{"formula": "Rh (rhodium metal)", "sg": "Fm-3m", "case": "Ti_Rh-O_i pair, separated by 3.19 Å, 2 host atoms adjacent to both, 4 Rh around O, 108-site supercell", "xc": "r²SCAN", "remark": "not checked against measurements; the interaction reaches far, so further shells and periodic images may matter", "binding energy of the complex (positive if association is favoured) [eV]": -0.058}
{"formula": "m-HfO2(-111) fluorinated to 18.3 F per nm²", "case": "reaction Hf(acnac)2* + F* + Hacnac(g) → Hf(acnac)3* + HF(g) (acnac = 4-iminopent-2-en-2-olate) at a top Hf atom (originally bonded to 6 F; already out on the surface, 6.3 Å from its lattice site), on a reconstructed surface, cell area 1.31 nm²", "xc": "r2SCAN+rVV10", "remark": "not checked against measurements; crowded by its periodic images; includes a rearrangement of the surface; the surface has many rebuilt forms, and lower ones may exist; the surface is metastable, as it has a lower form", "reaction energy of ligand uptake [eV]": 0.54}
{"formula": "S vacancy near the h-BN/monolayer MoS2 interface", "case": "1.5 Å from interface 1, on the MoS2 monolayer side", "xc": "r2SCAN+rVV10", "remark": "one site in one model; shallow levels aren't counted; the defect moves or rebonds away from this site; includes a wider rearrangement of the stack; a broken-symmetry spin state", "equilibrium charge state at E_F = E_VBM of monolayer MoS2 [e]": 0.00, "thermodynamically stable charge state q at E_F = E_c of monolayer MoS2 [e]": -1}
{"formula": "TiRuP", "sg": "P-62m", "xc": "RPBE", "remark": "not checked against measurements; the phonons aren't converged; the lattice has imaginary phonons at 295 K in one or more functionals", "(ρ₀λ)_a, constant mean free path [×10⁻¹⁶ Ω m²]": 28.9, "ρλ along the c axis at constant λ [×10⁻¹⁶ Ω m²]": 7.40, "directionally averaged resistivity–mean free path product, constant-λ approximation [×10⁻¹⁶ Ω m²]": 14.7}